CuLaO3 [P21/c], neutral oxygen vacancy (VO) (site 3 of 3), 40 atoms/cell | r²SCANh (remark: doubtful) | computed widest gap near the Fermi level: 0.945 eV